Computed values

* NaCu2Br3 [Cmcm]: DFT (PBEsol) hole conductivity effective mass (directional harmonic mean) 1.792 m_0
* SnSi4Ge5 [I-4, No. 82], +1% uniaxial deformation along [001]: AM05 hole conductivity effective mass (directional harmonic mean) 0.126 m_0
* Al3In2P2As3 [R3m, No. 160]: r2SCAN+D4 hole conductivity effective mass (directional harmonic mean) 0.275 m_0
* AlIn3O6 [R3, No. 146], (10-10) plane strained biaxially by +2%, remaining dimensions unchanged: DFT-LDA (remark: doubtful) hole conductivity effective mass (directional harmonic mean) 1.574 m_0, total energy per atom referenced to zero strain 10.52 meV per atom
* LiRbF2 [C2/c, No. 15], +1.6% uniaxial deformation along [100]: PBE+D3(BJ) (remark: doubtful) hole conductivity effective mass (directional harmonic mean) 6.512 m_0
* K2ClBr [R-3m], +1% biaxial strain in the (0001) plane: AM05 (remark: doubtful) hole conductivity effective mass (directional harmonic mean) 1.843 m_0
* MoSSe [P-6m2, No. 187], ε = -1.5% along [11-20], all other strain components zero: PBE+D3(BJ) hole conductivity effective mass (directional harmonic mean) 0.823 m_0, total energy per atom referenced to zero strain 3.045 meV per atom, axial stress under uniaxial loading (tensile positive) -3.326 GPa
* 15R-carborundum, (0001) plane strained biaxially by +2.4%, remaining dimensions unchanged: DFT-LDA hole conductivity effective mass (directional harmonic mean) 0.532 m_0; vs lab value: unstrained SiC (6H, P63mc): hole mass 1 m_e
* MoW2Te2SSe3, 2D form, in-plane εxx = εyy = +1.5%: DFT (PBE) (remark: doubtful) hole conductivity effective mass (directional harmonic mean) 0.485 m_0
* GeBi3SbTe7 [P3m1, No. 156]: DFT (r2SCAN) hole conductivity effective mass (directional harmonic mean) 0.149 m_0
* GaInO3 [R-3, No. 148], -1.6% uniaxial deformation along [1-100]: DFT (PBEsol) (remark: doubtful) hole conductivity effective mass (directional harmonic mean) 1.516 m_0
* dibismuth tritelluride [R-3m, No. 166], -1.5% (0001) biaxial strain: PBE+D3(BJ) hole conductivity effective mass (directional harmonic mean) 0.057 m_0, total energy per atom referenced to zero strain 3.368 meV per atom, average in-plane stress (σxx + σyy)/2 (tensile > 0) -1.031 GPa; vs lab value: unstrained Bi2Te3 (R-3m): hole mass 0.2 m_e (300 K)
* Y3SiN4Br [P-43m, No. 215], +4.5% [110]/[001] shear strain: DFT (PBE) (remark: doubtful: the result may have an error that comes from the set-up or the analysis) hole conductivity effective mass (directional harmonic mean) 1.290 m_0
* ZnCd2Cl6 [C2/m, No. 12], +0.8% (010) biaxial strain: optB86b-vdW (remark: doubtful) hole conductivity effective mass (directional harmonic mean) 1.984 m_0
* In4YN5 [I4/m, No. 87], +0.75% (001) biaxial strain: DFT (PBEsol) hole conductivity effective mass (directional harmonic mean) 0.547 m_0, total energy per atom referenced to zero strain 1.311 meV per atom, average in-plane stress (σxx + σyy)/2 (tensile > 0) 2.285 GPa
* PbTiBa2O6 [P4/mmm, No. 123]: PW91 hole conductivity effective mass (directional harmonic mean) 1.284 m_0